formula & space group & case & method & remark & result \\
\hline
ScInAlN3 & C2/m & under biaxial strain of -3.6% in the (100) plane & LDA & doubtful & harmonic average of the effective mass of holes over crystal directions 0.448 m_e; energy difference ΔE with respect to the unstrained lattice 38.30 meV/atom \\
ordered In0.25Ga0.75Te0.25Se0.75 & P3m1 & - & PBE+D3 & doubtful: the gap is so narrow that the bands may be inverted & harmonic average of the effective mass of holes over crystal directions 0.093 m_e \\